{"formula": "Si dangling bond (backed by one Ge, one O and one Si) with B in place of the Si near the interface of SiO2 on Si0.5Ge0.5(001) strained to Si", "case": "distance from interface 2 into the Si0.5Ge0.5: 0.7 Å", "xc": "HSE", "remark": "one site in one model; shallow levels aren't counted", "thermodynamically stable charge state for all Fermi levels in the Si0.5Ge0.5 gap [e]": 0.00}